{"compound": "IGZO (ZnInGaO4)", "space_group": "R3m", "system": "vanadium-for-Zn substitution, ordered model, charge +1, 2 unpaired electrons, no free-carrier scattering, 1e20 defects/cm³", "method": "r2SCAN + T-matrix and Boltzmann transport", "remark": "this method missed its lab check on dopants that give free carriers; the defect's scattering is probably a little low; leaves out scattering by the defect's spin or reorientation; the real, disordered material conducts heat much less well", "mean inverse phonon lifetime at 0.5 THz from defect-induced force-constant changes alone [ns⁻¹]": 0.0014, "mean inverse phonon lifetime at 1 THz from defect-induced force-constant changes alone [ns⁻¹]": 0.034, "mean inverse phonon lifetime at 1.5 THz from defect-induced force-constant changes alone [ns⁻¹]": 0.31, "mean inverse phonon lifetime at 2 THz from defect-induced force-constant changes alone [ns⁻¹]": 1.1, "mean inverse phonon lifetime at 3 THz from defect-induced force-constant changes alone [ns⁻¹]": 19, "mean inverse phonon lifetime at 4 THz from defect-induced force-constant changes alone [ns⁻¹]": 15}
{"compound": "zinc-blende indium(III) phosphide", "system": "K-for-In substitution, charge -2, K relaxed off the site, no free-carrier scattering, 1e20 defects/cm³", "method": "HSE06 (partly with r2SCAN force constants) + T-matrix and Boltzmann transport", "remark": "the same calculation in r2SCAN missed its lab check on dopants that give free carriers; the defect's scattering is probably a little low", "mean inverse phonon lifetime at 0.5 THz from defect-induced force-constant changes alone [ns⁻¹]": 0.24, "mean inverse phonon lifetime at 1 THz from defect-induced force-constant changes alone [ns⁻¹]": 22, "mean inverse phonon lifetime at 1.5 THz from defect-induced force-constant changes alone [ns⁻¹]": 99, "mean inverse phonon lifetime at 2 THz from defect-induced force-constant changes alone [ns⁻¹]": 78, "mean inverse phonon lifetime at 3 THz from defect-induced force-constant changes alone [ns⁻¹]": 58}
{"compound": "zinc-blende Ge0.5Si0.5", "system": "W-for-Si substitution, ordered model, charge -1, 1 unpaired electron, no free-carrier scattering, 1e20 defects/cm³", "method": "HSE06 (partly with r2SCAN force constants) + T-matrix and Boltzmann transport", "remark": "the same calculation in r2SCAN missed its lab check on dopants that give free carriers; leaves out scattering by the defect's spin or reorientation; from a small supercell, whose images affect the defect strongly; the real, disordered material conducts heat much less well; the force constants are rough", "mean inverse phonon lifetime at 0.5 THz from defect-induced force-constant changes alone [ns⁻¹]": 0.063, "mean inverse phonon lifetime at 1 THz from defect-induced force-constant changes alone [ns⁻¹]": 0.92, "mean inverse phonon lifetime at 1.5 THz from defect-induced force-constant changes alone [ns⁻¹]": 4.3, "mean inverse phonon lifetime at 2 THz from defect-induced force-constant changes alone [ns⁻¹]": 16, "mean inverse phonon lifetime at 3 THz from defect-induced force-constant changes alone [ns⁻¹]": 97, "mean inverse phonon lifetime at 4 THz from defect-induced force-constant changes alone [ns⁻¹]": 45}
{"compound": "β-trisilicon tetranitride", "system": "Sr-for-Si substitution, charge -2, Sr relaxed off the site, like an interstitial beside a vacancy, no free-carrier scattering, 1e20 defects/cm³", "method": "PBEsol (partly with r2SCAN force constants) + T-matrix and Boltzmann transport", "remark": "the same calculation in r2SCAN missed its lab check on dopants that give free carriers; the defect's scattering is probably a little low; this method makes the pure crystal's conductivity far too high", "mean inverse phonon lifetime at 2 THz from defect-induced force-constant changes alone [ns⁻¹]": 2.5, "mean inverse phonon lifetime at 3 THz from defect-induced force-constant changes alone [ns⁻¹]": 26, "mean inverse phonon lifetime at 4 THz from defect-induced force-constant changes alone [ns⁻¹]": 130, "mean inverse phonon lifetime at 6 THz from defect-induced force-constant changes alone [ns⁻¹]": 190, "mean inverse phonon lifetime at 8 THz from defect-induced force-constant changes alone [ns⁻¹]": 230, "mean inverse phonon lifetime at 12 THz from defect-induced force-constant changes alone [ns⁻¹]": 190}
{"compound": "3C-carborundum", "system": "Pt-for-Si substitution, charge +1, 1 unpaired electron, no free-carrier scattering, 1e20 defects/cm³", "method": "r2SCAN + T-matrix and Boltzmann transport", "remark": "this method missed its lab check on dopants that give free carriers; the defect's scattering is probably a little low; leaves out scattering by the defect's spin or reorientation; rough, as its electronic state depends on the k-points; sensitive to a small gap between the defect's levels", "mean inverse phonon lifetime at 2 THz from defect-induced force-constant changes alone [ns⁻¹]": 340, "mean inverse phonon lifetime at 3 THz from defect-induced force-constant changes alone [ns⁻¹]": 950, "mean inverse phonon lifetime at 4 THz from defect-induced force-constant changes alone [ns⁻¹]": 310, "mean inverse phonon lifetime at 6 THz from defect-induced force-constant changes alone [ns⁻¹]": 160, "mean inverse phonon lifetime at 8 THz from defect-induced force-constant changes alone [ns⁻¹]": 150, "mean inverse phonon lifetime at 12 THz from defect-induced force-constant changes alone [ns⁻¹]": 76}
{"compound": "β-gallia", "space_group": "C2/m", "system": "W-for-Ga substitution, octahedral Ga site, charge +2, 1 unpaired electron, no free-carrier scattering, 1e20 defects/cm³", "method": "r2SCAN + T-matrix and Boltzmann transport", "remark": "this method missed its lab check on dopants that give free carriers; the defect's scattering is probably a little low; leaves out scattering by the defect's spin or reorientation; the longest shear waves are probably too slow", "mean inverse phonon lifetime at 1 THz from defect-induced force-constant changes alone [ns⁻¹]": 0.24}